Formula, Space group, Case, Theory, Remark, Result
MgPt2Si2, No. 63, -, MACE-MPA-0 (machine-learned potential), -, shear modulus (Hill average) 37.50 GPa; Young's modulus (Hill average) 103.4 GPa; highest zone-centre vibration of the computed cell 386.4 cm⁻¹; Poisson's ratio (Hill average) 0.379; longitudinal speed of sound in a polycrystal 4.540 km/s; transverse speed of sound in a polycrystal 2.005 km/s
LiBa2O6Br, No. 225, -, MACE-MPA-0 (machine-learned potential), -, shear modulus (Hill average) 43.30 GPa; Young's modulus (Hill average) 110.8 GPa; elastic constant C11 118.7 GPa; elastic constant C12 66.12 GPa; elastic constant C44 60.52 GPa; Poisson's ratio (Hill average) 0.279
Ba4Pd2Au, No. 166, -, PET-OMAD-S (machine-learned potential), -, shear modulus (Hill average) 10.60 GPa; Young's modulus (Hill average) 28.40 GPa; elastic constant C11 43.58 GPa; elastic constant C12 21.95 GPa; elastic constant C13 24.06 GPa; elastic constant C33 39.23 GPa
In4NP2As, No. 6, -, PET-OMAD-S (machine-learned potential), -, shear modulus (Hill average) 28.60 GPa; Young's modulus (Hill average) 75.57 GPa; Poisson's ratio (Hill average) 0.321; Vickers hardness (empirical estimate) 4.319 GPa; longitudinal speed of sound in a polycrystal 4.460 km/s; transverse speed of sound in a polycrystal 2.289 km/s
SrFe2O6, P63/mcm, on the lattice of SrRu2O6, MACE-MPA-0 (machine-learned potential), -, shear modulus (Hill average) 26.28 GPa; Young's modulus (Hill average) 67.40 GPa; elastic constant C11 115.7 GPa; elastic constant C12 38.83 GPa; elastic constant C13 34.97 GPa; elastic constant C33 52.60 GPa
W2SnS5Te, No. 8, -, PET-MAD-S 1.6+D3(BJ) (machine-learned potential), doubtful: it relaxed to a cell whose proportions differ from the given one's by over 8%, shear modulus (Hill average) 27.94 GPa; Young's modulus (Hill average) 69.17 GPa; Poisson's ratio (Hill average) 0.238
Co2IrNi, No. 123, -, MACE-MPA-0 (machine-learned potential), -, shear modulus (Hill average) 126.2 GPa; Young's modulus (Hill average) 320.2 GPa; elastic constant C11 351.8 GPa; elastic constant C12 168.7 GPa; elastic constant C13 169.5 GPa; elastic constant C33 352.7 GPa
BaLiBiTe3, No. 11, -, PET-MAD-S 1.6 (machine-learned potential), -, shear modulus (Hill average) 14.99 GPa; Young's modulus (Hill average) 38.27 GPa; Poisson's ratio (Hill average) 0.276; longitudinal speed of sound in a polycrystal 2.896 km/s; transverse speed of sound in a polycrystal 1.610 km/s; elastic Debye temperature 162.9 K